Calculated properties

compound & system & functional & remark & result \\
\hline
magnesium- and zirconium-codoped wurtzite AlN, with 16.7% and 16.7% of cation sites occupied, respectively & (0001) film at -2% biaxial strain, one quasi-random Al32Mg8Zr8N48 cell & PBEsol & not checked against measurements & ε$_{11}$^S (static, ⊥ c) 9.95; static dielectric constant along c at fixed strain 12.69 \\
magnesium- and zirconium-codoped wurtzite AlN, with 12.5% and 12.5% of cation sites occupied, respectively & stress-free, one quasi-random Al36Mg6Zr6N48 cell & LDA & - & ε$_{11}$^S (static, ⊥ c) 9.38; static dielectric constant along c at fixed strain 13.59 \\
magnesium- and titanium-codoped wurtzite GaN, with 4.17% and 4.17% of cation sites occupied, respectively & stress-free, one quasi-random Ga44Mg2Ti2N48 cell & PBEsol & not checked against measurements & ε$_{11}$^S (static, ⊥ c) 10.44; static dielectric constant along c at fixed strain 11.72 \\
wz-GaN with a cation-site Lu concentration of 16.7% & (0001) film at +2% biaxial strain, one quasi-random Ga40Lu8N48 cell & r2SCAN & not checked against measurements & ε$_{11}$^S (static, ⊥ c) 10.73; static dielectric constant along c at fixed strain 12.52 \\
wurtzite AlN with Yb on 25% of the cation sites & stress-free, one quasi-random Al36Yb12N48 cell & PBEsol & - & ε$_{11}$^S (static, ⊥ c) 9.63; static dielectric constant along c at fixed strain 12.38 \\
wurtzite AlN with Zn on 8.33% of the cation sites and Zr on 8.33% of the cation sites & stress-free, one quasi-random Al40Zn4Zr4N48 cell & r²SCAN+rVV10 & - & ε$_{11}$^S (static, ⊥ c) 8.84; static dielectric constant along c at fixed strain 11.69 \\
wz-BeO with a cation-site Zn concentration of 33.3% & stress-free, one quasi-random Be32Zn16O48 cell & r²SCAN+rVV10 & not checked against measurements & ε$_{11}$^S (static, ⊥ c) 8.04; static dielectric constant along c at fixed strain 8.86; in-plane optical dielectric constant (perpendicular to c) 3.34; ε$_{zz}$^∞ (z ∥ c) 3.42 \\
gallium- and yttrium-codoped wurtzite AlN, with 4.17% and 4.17% of cation sites occupied, respectively & stress-free, one quasi-random Al44Ga2Y2N48 cell & HSE06 & - & ε$_{11}$^S (static, ⊥ c) 8.12; static dielectric constant along c at fixed strain 9.65 \\
wurtzite Al0.83Sc0.17N with Gd on 16.7% of the cation sites & stress-free, one quasi-random Al32Sc8Gd8N48 cell & LDA & - & ε$_{11}$^S (static, ⊥ c) 10.64; static dielectric constant along c at fixed strain 13.60 \\
vacancy-compensated Ca-doped wurtzite Al$_{0.75}$Sc$_{0.25}$N (Ca on 18.8% of cation sites, vacancies on 6.25% of N sites) & stress-free, one quasi-random Al27Sc12Ca9N45 cell & HSE06 & - & ε$_{11}$^S (static, ⊥ c) 11.31; static dielectric constant along c at fixed strain 18.33 \\
calcium- and silicon-codoped wurtzite GaN, with 4.17% and 4.17% of cation sites occupied, respectively & stress-free, one quasi-random Ga44Ca2Si2N48 cell & HSE06 & not checked against measurements & ε$_{11}$^S (static, ⊥ c) 9.44; static dielectric constant along c at fixed strain 10.43 \\
wz-AlN with a cation-site Lu concentration of 8.33% & (0001) film at +3% biaxial strain, one quasi-random Al44Lu4N48 cell & LDA & not checked against measurements & ε$_{11}$^S (static, ⊥ c) 9.04; static dielectric constant along c at fixed strain 11.46 \\